{"compound": "ZnCd2Te3", "space_group": "Pm", "system": "neutral missing zinc atom (site 1 of 2), 24-site supercell", "method": "LDA", "theoretical width of the largest electronic gap close to EF [eV]": 0.666, "theoretical electronic gap between occupied and empty levels [eV]": 0.000}
{"compound": "HfAt4", "space_group": "P-1", "system": "neutral missing astatine atom (1-fold site), 30-atom supercell, Hf-rich conditions", "method": "r²SCAN+D3(BJ)", "formation enthalpy [eV]": 1.0}
{"compound": "InCuSSe", "space_group": "I212121", "method": "r²SCAN", "a-axis length [Å]": 5.656, "b-axis length [Å]": 5.665, "lattice constant c [Å]": 11.40}
{"compound": "Ga2IrRuSr(100) surface", "space_group": "I-4m2", "system": "6.4-Å-thick slab", "method": "MS1", "work function Φ [eV]": 3.9}
{"compound": "PrGeSi", "space_group": "Imma", "method": "GGA-PBEsol", "b-axis length [Å]": 4.057, "ρ_calc [g/cm³]": 6.564, "mean nearest-neighbour distance [Å]": 2.622, "min. internuclear distance [Å]": 2.326}
{"compound": "Zn3BeSe4(100) surface", "space_group": "I-42m", "system": "5.5-Å-thick slab", "method": "HSE06", "surface energy per unit area [J/m2]": 1.1}
{"compound": "ordered K0.5Rb1.5CuAuCl2Br4", "space_group": "P-4m2", "method": "GGA-PBEsol", "remark": "doubtful: the cell and its end members may not have kept one structure", "mixing energy relative to Rb2CuAuCl2Br4 and K2CuAuCl2Br4 in the I4/mmm structure [meV/atom]": 0.014}
{"compound": "Ag2HPO4", "space_group": "P3112", "system": "lead on the silver site (5-fold site), substituted fraction x = 1/6", "method": "MACE-MPA-0 (machine-learned potential)", "energy of substitution [eV]": -1.2}